{"compound": "low-density non-crystalline InGaZnO₄ (mass density 4.75 g/cm³)", "system": "O atom (bonded to 2 Ga and 1 Zn; 3.63 Å from the defect) at interstitial H (charge -1; as a hydroxyl; nearest metals Zn at 2.6 Å, In at 2.7 Å, Ga at 2.7 Å, Zn at 2.8 Å and Ga at 2.9 Å)", "method": "r2SCAN", "remark": "not checked against measurements; a learned potential made the glass; metals trap two of the electrons, and in HSE06 such forms are almost never as stable as charge +1; includes a lasting rearrangement of the glass; without the cell's charged background, about 0.2 eV higher per unit of positive charge; with the core hole its sign may differ", "initial-state contribution to the O 1s binding energy shift from the average over O atoms in the defect-free film [eV]": 0.25, "O 1s BE shift (initial state only, same atom, defective minus pristine) [eV]": -0.01}